Computed values

compound  system  functional  remark  result
isolated Na⁰–Nb⁰ atom pair  lowest unrestricted SCF solution located  scalar-relativistic MP2  less sure, as one determinant describes the pair poorly; unlike r2SCAN's  number of excess majority-spin electrons at a distance of 2.2 Å 4; number of excess majority-spin electrons at a distance of 2.4 Å 4
F loss from SiH2F2* to give SiH2F* and F* on the Si-terminated (10-11) facet of hexagonal-phase MoSi2  -  RPBE//rev-vdW-DF2  -  activation energy from the adsorbed reactant 1.04 eV; transition-state energy referenced to the vapor-phase reactant 1.12 eV
gas-phase reaction ReBr6 → ReBr5 + Br  -  a collision-limit estimate on ωB97M-V//PBE0-D3(BJ)  not checked against measurements; unsure, as CCSD(T) disagrees; spin-orbit coupling is treated only roughly; at the collision or kT/h limit  upper-limit estimate of log10(k∞ / s⁻¹) at T = 200 °C 13.0; upper-limit estimate of log10(k∞ / s⁻¹) at T = 300 °C 13.1; upper-limit estimate of log10(k∞ / s⁻¹) at T = 400 °C 13.1
baddeleyite-type hafnium oxide  tungsten on the hafnium site, charge -2, spin 1, about C1 symmetry, nucleus: Hf with 7 O at 2.04 to 2.25 Å, 3.45 Å from the atom with the most spin  HSE  hardly checked against measurements for such a metal; this charge is never the stable one; the isotropic part lacks core polarization  principal component of A(¹⁷⁷Hf) with the smallest absolute value 12.2 MHz; ¹⁷⁷Hf HFC principal value Aii (second largest in magnitude) 12.7 MHz; ¹⁷⁷Hf HFC principal value Aii (greatest in magnitude) 13.3 MHz